Task: estimate the r2SCAN+U result for trigonal NaBaPuCl6 in #163.
Answer: zz component of the Na electric-field-gradient tensor in its principal axis system 0.07 ×10²¹ V/m², asymmetry parameter η of the Na EFG tensor 0.11, modulus of the sodium nuclear quadrupole coupling e²Qq/h 0.175 MHz, highest nuclear quadrupole resonance frequency of sodium 0.088 MHz, zz component of the Ba electric-field-gradient tensor in its principal axis system -0.40 ×10²¹ V/m² and asymmetry parameter η of the Ba EFG tensor 0.04

Q: What does r²SCAN give for cubic UCu4Ag in #216?
A: The zz component of the Cu electric-field-gradient tensor in its principal axis system is -4.69 ×10²¹ V/m², the asymmetry parameter η of the Cu EFG tensor is 0.05, the modulus of the copper nuclear quadrupole coupling e²Qq/h is 25.0 MHz, the highest nuclear quadrupole resonance frequency of copper is 12.5 MHz, the zz component of the Ag electric-field-gradient tensor in its principal axis system is 0.23 ×10²¹ V/m² and the asymmetry parameter η of the Ag EFG tensor is 0.63.

Task: estimate the r²SCAN result for hexagonal SrAlGe in #187.
Answer: zz component of the Sr electric-field-gradient tensor in its principal axis system 1.59 ×10²¹ V/m², asymmetry parameter η of the Sr EFG tensor 0.00, modulus of the strontium nuclear quadrupole coupling e²Qq/h 11.7 MHz, highest nuclear quadrupole resonance frequency of strontium 1.95 MHz, zz component of the Al electric-field-gradient tensor in its principal axis system 0.14 ×10²¹ V/m² and asymmetry parameter η of the Al EFG tensor 0.00

Task: estimate the r²SCAN result for hexagonal V5CAs3 in #193.
Answer: zz component of the C electric-field-gradient tensor in its principal axis system -0.06 ×10²¹ V/m², asymmetry parameter η of the C EFG tensor 0.00, zz component of the As electric-field-gradient tensor in its principal axis system 12.5 ×10²¹ V/m², asymmetry parameter η of the As EFG tensor 0.64, modulus of the arsenic nuclear quadrupole coupling e²Qq/h 93.8 MHz and highest nuclear quadrupole resonance frequency of arsenic 50.0 MHz

Task: estimate the r²SCAN result for PbTi4S8 in R-3m.
Answer: zz component of the Pb electric-field-gradient tensor in its principal axis system -14.3 ×10²¹ V/m² and asymmetry parameter η of the Pb EFG tensor 0.00

Task: estimate the r2SCAN+rVV10 result for Cs2TlI3 in Immm.
Answer: zz component of the Cs electric-field-gradient tensor in its principal axis system 1.62 ×10²¹ V/m², asymmetry parameter η of the Cs EFG tensor 0.14, modulus of the cesium nuclear quadrupole coupling e²Qq/h 0.134 MHz, highest nuclear quadrupole resonance frequency of cesium 0.029 MHz, zz component of the Tl electric-field-gradient tensor in its principal axis system 5.46 ×10²¹ V/m² and asymmetry parameter η of the Tl EFG tensor 0.60

Task: estimate the r²SCAN result for orthorhombic FeNi3Rh in #63.
Answer: zz component of the Fe electric-field-gradient tensor in its principal axis system 2.13 ×10²¹ V/m², asymmetry parameter η of the Fe EFG tensor 0.35, zz component of the Rh electric-field-gradient tensor in its principal axis system 4.22 ×10²¹ V/m² and asymmetry parameter η of the Rh EFG tensor 0.32

Task: estimate the r2SCAN+rVV10 result for orthorhombic Y5AlBi2 in #62.
Answer: zz component of the Al electric-field-gradient tensor in its principal axis system 1.07 ×10²¹ V/m², asymmetry parameter η of the Al EFG tensor 0.11, modulus of the aluminum nuclear quadrupole coupling e²Qq/h 3.79 MHz, highest nuclear quadrupole resonance frequency of aluminum 1.13 MHz, zz component of the Bi electric-field-gradient tensor in its principal axis system 11.3 ×10²¹ V/m² and asymmetry parameter η of the Bi EFG tensor 0.43

Task: estimate the r2SCAN+rVV10 result for Ba2SiS4 in Ama2.
Answer: zz component of the Si electric-field-gradient tensor in its principal axis system 0.68 ×10²¹ V/m² and asymmetry parameter η of the Si EFG tensor 0.73

Task: estimate the r²SCAN result for orthorhombic SrNi5P2 in #71.
Answer: zz component of the Sr electric-field-gradient tensor in its principal axis system -1.01 ×10²¹ V/m², asymmetry parameter η of the Sr EFG tensor 0.32, modulus of the strontium nuclear quadrupole coupling e²Qq/h 7.47 MHz, highest nuclear quadrupole resonance frequency of strontium 1.23 MHz, zz component of the P electric-field-gradient tensor in its principal axis system 2.35 ×10²¹ V/m² and asymmetry parameter η of the P EFG tensor 0.93

Q: What does r²SCAN give for orthorhombic CoNiSi in #62?
A: The zz component of the Co electric-field-gradient tensor in its principal axis system is 1.88 ×10²¹ V/m², the asymmetry parameter η of the Co EFG tensor is 0.14, the modulus of the cobalt nuclear quadrupole coupling e²Qq/h is 19.1 MHz, the highest nuclear quadrupole resonance frequency of cobalt is 4.09 MHz, the zz component of the Ni electric-field-gradient tensor in its principal axis system is -2.01 ×10²¹ V/m² and the asymmetry parameter η of the Ni EFG tensor is 0.93.

Task: estimate the r²SCAN result for YZrAl2 in Pmmm.
Answer: zz component of the Y electric-field-gradient tensor in its principal axis system 6.95 ×10²¹ V/m², asymmetry parameter η of the Y EFG tensor 0.71, zz component of the Zr electric-field-gradient tensor in its principal axis system -5.54 ×10²¹ V/m², asymmetry parameter η of the Zr EFG tensor 0.00, modulus of the zirconium nuclear quadrupole coupling e²Qq/h 23.6 MHz and highest nuclear quadrupole resonance frequency of zirconium 7.08 MHz

Q: What does r²SCAN give for NiAgSn2 in P-3m1?
A: The zz component of the Sn electric-field-gradient tensor in its principal axis system is 9.33 ×10²¹ V/m² and the asymmetry parameter η of the Sn EFG tensor is 0.00.

Task: estimate the r²SCAN result for Mg4Pd2PtAu in R-3m.
Answer: zz component of the Pd electric-field-gradient tensor in its principal axis system 0.07 ×10²¹ V/m², asymmetry parameter η of the Pd EFG tensor 0.00, modulus of the palladium nuclear quadrupole coupling e²Qq/h 1.07 MHz and highest nuclear quadrupole resonance frequency of palladium 0.321 MHz

Q: What does r2SCAN+rVV10 give for orthorhombic Cs2BeCrS4 in #70?
A: The zz component of the S electric-field-gradient tensor in its principal axis system is -4.31 ×10²¹ V/m², the asymmetry parameter η of the S EFG tensor is 0.61, the modulus of the sulfur nuclear quadrupole coupling e²Qq/h is 7.23 MHz and the highest nuclear quadrupole resonance frequency of sulfur is 3.83 MHz.

Task: estimate the r²SCAN result for monoclinic CdMnPa2O8 in #5.
Answer: zz component of the Cd electric-field-gradient tensor in its principal axis system -8.72 ×10²¹ V/m², asymmetry parameter η of the Cd EFG tensor 0.20, zz component of the Mn electric-field-gradient tensor in its principal axis system 2.01 ×10²¹ V/m², asymmetry parameter η of the Mn EFG tensor 0.87, modulus of the manganese nuclear quadrupole coupling e²Qq/h 16.0 MHz and highest nuclear quadrupole resonance frequency of manganese 4.33 MHz

Q: What does r²SCAN give for rhombohedral Mg4AgZn3 in #166?
A: The zz component of the Ag electric-field-gradient tensor in its principal axis system is 0.09 ×10²¹ V/m² and the asymmetry parameter η of the Ag EFG tensor is 0.00.

Task: estimate the r2SCAN+rVV10 result for monoclinic Rb2PbSnBr6 in #14.
Answer: zz component of the Rb electric-field-gradient tensor in its principal axis system -1.41 ×10²¹ V/m², asymmetry parameter η of the Rb EFG tensor 0.07, modulus of the rubidium nuclear quadrupole coupling e²Qq/h 4.55 MHz, highest nuclear quadrupole resonance frequency of rubidium 2.28 MHz, zz component of the Pb electric-field-gradient tensor in its principal axis system 2.77 ×10²¹ V/m² and asymmetry parameter η of the Pb EFG tensor 0.43

Q: What does r²SCAN give for rhombohedral Ta2V3Mn in #166?
A: The zz component of the Ta electric-field-gradient tensor in its principal axis system is -7.93 ×10²¹ V/m², the asymmetry parameter η of the Ta EFG tensor is 0.00, the modulus of the tantalum nuclear quadrupole coupling e²Qq/h is 608 MHz, the highest nuclear quadrupole resonance frequency of tantalum is 130 MHz, the zz component of the V electric-field-gradient tensor in its principal axis system is -0.79 ×10²¹ V/m² and the asymmetry parameter η of the V EFG tensor is 0.19.

Task: estimate the r²SCAN result for GeV4S8 in F-43m.
Answer: zz component of the Ge electric-field-gradient tensor in its principal axis system 0.29 ×10²¹ V/m², asymmetry parameter η of the Ge EFG tensor 0.00, modulus of the germanium nuclear quadrupole coupling e²Qq/h 1.37 MHz, highest nuclear quadrupole resonance frequency of germanium 0.228 MHz, zz component of the V electric-field-gradient tensor in its principal axis system -1.99 ×10²¹ V/m² and asymmetry parameter η of the V EFG tensor 0.39

Q: What does r²SCAN give for orthorhombic WRuAl in #63?
A: The zz component of the Al electric-field-gradient tensor in its principal axis system is -0.50 ×10²¹ V/m², the asymmetry parameter η of the Al EFG tensor is 0.35, the modulus of the aluminum nuclear quadrupole coupling e²Qq/h is 1.76 MHz and the highest nuclear quadrupole resonance frequency of aluminum is 0.517 MHz.

Q: What does r²SCAN give for orthorhombic RuOF3 in #19?
A: The zz component of the Ru electric-field-gradient tensor in its principal axis system is -9.63 ×10²¹ V/m², the asymmetry parameter η of the Ru EFG tensor is 0.79, the modulus of the ruthenium nuclear quadrupole coupling e²Qq/h is 107 MHz, the highest nuclear quadrupole resonance frequency of ruthenium is 29.3 MHz, the zz component of the O electric-field-gradient tensor in its principal axis system is -7.71 ×10²¹ V/m² and the asymmetry parameter η of the O EFG tensor is 0.86.

Task: estimate the r²SCAN result for monoclinic Sc6PTe5 in #12.
Answer: zz component of the P electric-field-gradient tensor in its principal axis system 0.25 ×10²¹ V/m² and asymmetry parameter η of the P EFG tensor 0.17

Q: What does r²SCAN give for hexagonal Ca2LaAg6 in #191?
A: The zz component of the Ca electric-field-gradient tensor in its principal axis system is 0.12 ×10²¹ V/m², the asymmetry parameter η of the Ca EFG tensor is 0.00, the modulus of the calcium nuclear quadrupole coupling e²Qq/h is 0.121 MHz, the highest nuclear quadrupole resonance frequency of calcium is 0.026 MHz, the zz component of the La electric-field-gradient tensor in its principal axis system is 3.11 ×10²¹ V/m² and the asymmetry parameter η of the La EFG tensor is 0.00.